{"compound": "SrCaLa₄In₂N₂", "space_group": "#139", "method": "PET-MAD-S 1.6 (machine-learned potential)", "remark": "doubtful: the cell and its end members may not have kept one structure", "mixing enthalpy with respect to P4/mmm SrLa₂InN and P4/mmm CaLa₂InN [meV atom⁻¹]": 1.926}